Simulation summary

## Cd3HgZn2Se6 (Cm)
HSE06 results
mean distance from Se to its 4 nearest neighbours: 2.600 Å

## Sn2Sb2Te3Se2 (Cm)
r2SCAN results
mean distance from Se to its 4 nearest neighbours: 2.951 Å
mean distance from Te to its 4 nearest neighbours: 3.073 Å

## Cd6Te5Se (Cm)
HSE06 results
mean distance from Se to its 4 nearest neighbours: 2.708 Å
mean distance from Te to its 4 nearest neighbours: 2.834 Å

## Mg2Zn4S2TeSe3 (C2)
r2SCAN results
mean distance from Se to its 4 nearest neighbours: 2.495 Å
mean distance from Te to its 4 nearest neighbours: 2.596 Å

## Cu2ZnGeTe3Se (P1)
r2SCAN results
mean distance from Se to its 4 nearest neighbours: 2.442 Å

## Cd4SeS2Te (Pm)
HSE06 results
mean distance from Se to its 4 nearest neighbours: 2.678 Å
mean distance from S to its 4 nearest neighbours: 2.568 Å

## AuGaTeSe (I2_12_12_1)
r2SCAN results
mean distance from Se to its 4 nearest neighbours: 2.570 Å

## Li2SiSe3 (Cc)
HSE06 results
mean distance from Se to its 4 nearest neighbours: 2.478 Å

## Cd4SeO3 (Cm)
r2SCAN results
mean distance from Se to its 4 nearest neighbours: 2.636 Å
mean distance from O to its 4 nearest neighbours: 2.278 Å

## Li2MgGeSe3S (P1)
r2SCAN results
mean distance from Se to its 4 nearest neighbours: 2.517 Å

## Mg4Zn4Se3S5 (P1)
r2SCAN results
mean distance from Se to its 4 nearest neighbours: 2.514 Å

## AgZn2AlSeS3 (Cm)
r2SCAN results
mean distance from Se to its 4 nearest neighbours: 2.481 Å
mean distance from S to its 4 nearest neighbours: 2.374 Å

## Cd2Hg2SeS2Te (Pm)
r2SCAN results
mean distance from Se to its 4 nearest neighbours: 2.680 Å
mean distance from S to its 4 nearest neighbours: 2.577 Å

## CuGaSeS (Cc)
HSE06 results
mean distance from Se to its 4 nearest neighbours: 2.434 Å
mean distance from S to its 4 nearest neighbours: 2.311 Å

## Mg2Cd4SeS3Te2 (P1)
PBEsol results
mean distance from Se to its 4 nearest neighbours: 2.618 Å

## TlCu3Se2 (C2/m)
r2SCAN results
mean distance from Se to its 4 nearest neighbours: 2.463 Å

## LiCd2InTe2Se2 (Fmm2)
HSE06 results
mean distance from Se to its 4 nearest neighbours: 2.647 Å

## Y2SeS2 (C2/c)
r2SCAN results
mean distance from Se to its 4 nearest neighbours: 2.863 Å
mean distance from S to its 4 nearest neighbours: 2.736 Å

## BeZnTeSe (P1)
r2SCAN results
mean distance from Se to its 4 nearest neighbours: 2.380 Å

## Sc2SnSe4 (C2/m)
r2SCAN results
mean distance from Se to its 4 nearest neighbours: 2.795 Å

## Cd3Ga3Sb3SeS2 (Cm)
HSE06 results
mean distance from Se to its 4 nearest neighbours: 2.644 Å
mean distance from S to its 4 nearest neighbours: 2.545 Å

## CuAlSSe (Cc)
r2SCAN results
mean distance from Se to its 4 nearest neighbours: 2.416 Å

## Mg4Cd2TeSe5 (P1)
r2SCAN results
mean distance from Se to its 4 nearest neighbours: 2.610 Å

## LiCu2VSe3S (Cm)
HSE06 results
mean distance from Se to its 4 nearest neighbours: 2.429 Å
mean distance from S to its 4 nearest neighbours: 2.293 Å